At the PBEsol on HSE06 geometries level, S on O's site next to interstitial F in monoclinic HfO2 (space group P21/c) (charge 0, spin 1/2, on the O site with 3 Hf at a mean 2.08 Å, about C1 symmetry, nucleus: Hf with 6 O at 2.12 to 2.31 Å, 1 F at 2.24 Å and 1 S at 2.45 Å, 2.45 Å from the atom with the most spin) (remark: this charge is never the stable one) shows a N↑ − N↓ in the atom's Voronoi cell of 0.018 electrons.